Simulation summary

With LDA (VWN), we obtain for PdLaSi (space group No. 187) (-2.4% uniaxial strain along [1-100]) a D(E) averaged from about 0.2 eV below to about 0.2 eV above EF of 0.742 states/eV per atom and an average Fermi velocity of 3.863 10⁵ m/s. With PET-OMat-S+D3(BJ) (machine-learned potential), we obtain for SrCaO2 (space group P4/mmm) a lattice thermal conductivity at 300 K, averaged over x, y and z of 7.303 W m⁻¹ K⁻¹, an in-plane (⊥ c) lattice thermal conductivity at 300 K of 7.812 W m⁻¹ K⁻¹, a c-axis phonon thermal conductivity κph at T = 300 K of 6.283 W m⁻¹ K⁻¹ and an average κL at 300 K (isotopically pure) of 7.337 W m⁻¹ K⁻¹.